Simulation summary

Crystal, Symmetry, Theory, Heat of formation [eV/atom], lab value
Cs4PbMnS4, "I222, no. 23", DFT (PBE), -0.9, -
La2NiSb, "Pnma, no. 62", r²SCAN+rVV10, -0.9, -
LiBaP7, "P213, no. 198", r²SCANh, -0.5, -
Ni2TeBr2, "R3m, no. 160", r2SCAN meta-GGA, -0.4, -
NiAl2, "Pnma, no. 62", r2SCAN meta-GGA, -0.5, -
SmS, Fm-3m, DFT (PBE), -2.0, "formation enthalpy -431 kJ/mol (cubic, 298 K)"
CrB-type niobium monoboride, -, DFT (PBE), -0.8, -
CoO, P63/mmc, HSE06 hybrid DFT, -1.4, "CoO (cubic, Fm-3m): formation enthalpy -239.3 kJ/mol (298 K)"
Ba2Be2HfO6, C222, r2SCAN meta-GGA, -3.2, -
SrN, Fm-3m, r2SCAN meta-GGA, -0.2, -
Tl3FeCl5, "I4/mcm, no. 140", r²SCAN+U, -1.2, -
Sc2Ti3Si3, "P63/mcm, no. 193", DFT (PBE), -0.6, -
CuGaI4, "I-4, no. 82", r²SCAN+D4, -0.5, -
Ba2BiF, "I-42d, no. 122", r2SCAN meta-GGA, -2.1, -
Li3AlGeO5, "Cm, no. 8", r²SCAN+rVV10, -2.5, -
SrRh2Cu3, P6/mmm, r2SCAN meta-GGA, -0.1, -